First-principles data

1. tetragonal Nb2S(100) surface (space group P4/nmm), thickness t = 8.3 Å: DFT-r2SCAN vacuum work function 4.12 eV
2. monoclinic TaSn2Se6 (space group C2/m), free-standing 2D crystal, 1-layer slab: r²SCAN+D3(BJ) vacuum work function 5.33 eV
3. triclinic LaAu3As2(010) surface (space group P-1), thickness t = 14.1 Å: DFT-HSE06 (remark: doubtful) vacuum work function 4.36 eV
4. tetragonal CaCuAl(100) surface (space group I4/mmm), thickness t = 8.6 Å: optB86b-vdW vacuum work function 3.52 eV